Simulation summary

Within r2SCAN, ordered B-for-Si substitution (1 per 16 Si sites) in elemental silicon (No. 227) (neutral Si15B cell of symmetry F-43m, in shear on (111) along [11-2], other stresses relaxed) is found to have a relative volume change at 42% shear strain of -4.4 %.